{"compound": "Al3As2Ga2Sb3", "space_group": "R3m", "method": "r²SCAN", "ΔH_f [eV atom⁻¹]": -0.33}
{"compound": "HfSe8SnTa2", "space_group": "P2/m", "method": "HSE06+D3(BJ)", "remark": "doubtful: it includes the strain energy of another functional's geometry", "ΔH_f [eV atom⁻¹]": -0.89}
{"compound": "Zr2TaNbNi4Ge8", "space_group": "I4mm", "method": "optB88-vdW", "remark": "doubtful: it includes the strain energy of another functional's geometry", "ΔH_f [eV atom⁻¹]": -0.41}
{"compound": "BaCoSi2", "space_group": "Pmmn", "method": "r²SCAN", "ΔH_f [eV atom⁻¹]": -0.47}
{"compound": "stannite CuGaSe4Zn2", "method": "GGA-PBEsol", "ΔH_f [eV atom⁻¹]": -0.56}
{"compound": "Ca2InLaS3Se", "space_group": "Pm", "method": "r²SCAN", "ΔH_f [eV atom⁻¹]": -1.95}
{"compound": "MnPd8V2", "space_group": "C2/m", "method": "GGA-PBEsol", "remark": "doubtful", "ΔH_f [eV atom⁻¹]": -0.22}
{"compound": "CdNa2Se4Si", "space_group": "I-42m", "method": "GGA-PBEsol", "ΔH_f [eV atom⁻¹]": -0.77}